crystal	symmetry	method	result	experiment
chalcopyrite ZnSiP2	-	evGW0	calculated band gap 2.27 eV	band gap 2.07 eV (chalcopyrite, 298 K, pseudodirect, possibly indirect)
Li2VF6	P42/mnm, no. 136	r²SCAN+rVV10	ρ_calc 3.25 g/cm3; E_hull (compound itself excluded from the hull) -40 meV/atom; crystal binding energy relative to isolated atoms 4.74 eV/atom	-